La₃Y₄Ag (P4/mmm, tetragonal) | r²SCAN | shear modulus G 26.6 GPa | Young's modulus 64.7 GPa | Poisson ratio (ν) 0.22 | crystal density 5.61 g/cm^3 | K 38.0 GPa | universal anisotropy index A^U 0.53
La₆SnP₂Se₃ (C2/m, monoclinic) | r2SCAN+rVV10 | ρλ product along the least favorable axis 32.2 ×10⁻¹⁶ Ω m²
Co₄AlSe₈ (F4̄3m, cubic) | r²SCAN | average QTAIM atomic volume of Co 10.4 Å3 | average QTAIM atomic volume of Al 6.8 Å3 | average QTAIM atomic volume of Se 25.7 Å3
Tl₄Pm₃ErS₈ (R3̄m, rhombohedral) | r2SCAN+rVV10 shifted to the HSE06 gap | n_∞ 2.59 | electronic contribution to the dielectric constant 6.69 | index of refraction n for 589 nm light 2.77 | long-wavelength Δn 0.051 | Δn(589 nm) 0.066 | threshold energy for direct absorption of 1 per micrometer 3.02 eV
MgFe₂I₈ (C2/m, monoclinic) | r2SCAN+U+rVV10 shifted to the HSE06 gap | b-axis refractive index at 589 nm 2.46 | n (λ = 589 nm, E at 30° to c) 2.76 | refractive index for 589 nm light polarised at an angle of 32° to the a-axis 3.08
Sr₂CuRhO₆ (I4/m, tetragonal) | r²SCAN | reflectance at a wavelength of 450 nm 14 % | reflectance at a wavelength of 550 nm 39 % | reflectance at a wavelength of 633 nm 44 % | reflectance at a wavelength of 650 nm 44 %
Zr₄GaGe (P4/mcc, tetragonal) | r²SCAN | average QTAIM atomic volume of Zr 19.1 Å3 | average QTAIM atomic volume of Ga 22.2 Å3 | average QTAIM atomic volume of Ge 22.6 Å3
Ca2Ga2Se2S3 (P-3m1) | r2SCAN+rVV10 shifted to the HSE06 gap | theoretical energy difference ΔE (absorption onset minus band gap) 0.59 eV | threshold energy for direct absorption of 10 per micrometer 3.73 eV | direct absorption coefficient at 589 nm 0.40 per μm | limiting efficiency of a 0.5-micrometre-thick solar cell based on the direct absorption spectrum 13.2 %
BiCuP2Se6 (R-3) | r2SCAN+rVV10 | number of 6s electrons per bismuth atom in filled states 2.0 | barycentre of the filled part of the Bi 6s band referenced to the valence band edge E_v -10.35 eV | number of 6p electrons per bismuth atom in filled states 2.3 | number of 3d electrons per copper atom in filled states 9.8 | barycentre of the filled part of the Cu 3d band referenced to the valence band edge E_v -1.49 eV | number of 3p electrons per phosphorus atom in filled states 3.0
La4PdZn (F-43m) | r²SCAN | mean atomic volume 29.8 A^3/atom
C10H16O4 (P-1) | r2SCAN+rVV10 | average QTAIM atomic volume of C 7.0 Å3 | average QTAIM atomic volume of H 5.7 Å3 | average QTAIM atomic volume of O 14.4 Å3
OsSe₂Cl₁₂ (Fdd2, orthorhombic) | r2SCAN+rVV10 | m_e* 12.00 m_e
Tb₂SiI₂ (P3̄m1, trigonal) | HSE06 (remark: 4f levels left out) | theoretical smallest direct band-gap energy E_g,dir 0.74 eV
ZnSb2 (P43212) | r2SCAN + spin-orbit coupling | valence-band spin-splitting energy 25 meV | magnitude of the conduction-band spin splitting 12 meV
K₂Pd(SCN)₄ (P2₁/c, monoclinic) | r²SCAN | number of 3p electrons per potassium atom in filled states 6.0 | barycentre of the filled part of the K 3p band referenced to the valence band edge E_v -12.26 eV | number of 4d electrons per palladium atom in filled states 9.0 | barycentre of the filled part of the Pd 4d band referenced to the valence band edge E_v -1.87 eV | number of 2p electrons per carbon atom in filled states 2.1 | barycentre of the filled part of the C 2p band referenced to the valence band edge E_v -4.15 eV
Y₂RhIrGa (Imm2, orthorhombic), recoil-free γ-ray resonance absorption by iridium-193 | r²SCAN | isomeric shift of iridium referred to Ir metal 1.36 mm/s